First-principles data

1. SiO<sub>2</sub> film on the Si(110) substrate, added P atom (bonded to 2 O at 1.61 to 1.62 Å and 1 Si at 2.34 Å; 1.5 Å into the amorphous SiO2 from the interface) at a Si dangling bond (backed by two O and one Si) with P in place of the Si (charge 0; 1.5 Å into the amorphous SiO2 from the interface) in a stack: HSE (remark: one small model of the interface) IAO atomic charge of phosphorus in the electronic ground state 0.93 e